First-principles data

| Compound | Symmetry | Method | Result |
|---|---|---|---|
| SnN2 (tin nitride) | Pa-3, No. 205 | r²SCAN shifted to the HSE06 gap | n∞ 2.56; high-frequency relative permittivity 6.56; real part of the complex refractive index at 589 nm 2.71; optical absorption edge at 1 μm⁻¹ (direct transitions only) 2.64 eV; computed E_onset − Eg 0.29 eV; optical absorption edge at 10 μm⁻¹ (direct transitions only) 3.19 eV |
| Cd(OH)Br (cadmium hydroxybromide) | P63mc, No. 186 | r²SCAN+rVV10 | in-plane electron effective mass m*ab 0.29 m_0; effective electron mass in the c direction 0.25 m_0 |
| C10H16N4O5 | C2/c, No. 15 | r²SCAN+rVV10 | electron density-of-states effective mass 15 m_0; conduction-band effective DOS at room temperature 1.4e+21 per cm³; gap to the next-higher conduction band 0.00 eV; effective mass of holes 3.7 m_0; effective hole mass for density of states calculations 7.5 m_0; effective density of states at the valence band edge at room temperature 5.1e+20 per cm³ |
| ordered Hf0.2Ti0.8Mn | P4/mmm, No. 123 | r²SCAN | saturation magnetization 0.56 T; DOS spin polarization at EF -57 % |
| HgPdF5 (mercury palladium fluoride) | C2/c, No. 15 | r²SCAN shifted to the HSE06 gap | refractive index along the b axis at 589 nm 1.94; RI at 589 nm (almost normal to the bc plane) 2.07; principal refractive index at 589 nm (axis inclined 3° to c) 2.93 |
| C9H7I2Mo | P-1, No. 2 | r²SCAN+rVV10 | ratio of bulk to shear moduli (K/G) 1.74; compressional wave velocity 2.52 km s⁻¹; shear-wave speed cs 1.44 km s⁻¹; mean acoustic wave velocity 1.60 km s⁻¹; Debye temperature 202 K; theoretical minimum κL 0.54 W/(m·K) |
| PdCs2H4F10 | P21/c, No. 14 | r²SCAN shifted to the HSE06 gap | optical absorption edge at 1 μm⁻¹ (direct transitions only) 4.73 eV; computed E_onset − Eg 0.32 eV; optical absorption edge at 10 μm⁻¹ (direct transitions only) 5.96 eV; α_dir(589 nm) 0.00 per μm; ideal PCE at 0.5 μm absorber thickness (direct transitions only) 0.0 % |
| Tl-1212 Cu2YSr2TlO7 | - | r²SCAN shifted to the HSE06 gap | computed E_onset − Eg 0.84 eV; optical absorption edge at 10 μm⁻¹ (direct transitions only) 3.21 eV; α_dir(589 nm) 0.00 per μm; ideal PCE at 0.5 μm absorber thickness (direct transitions only) 3.0 % |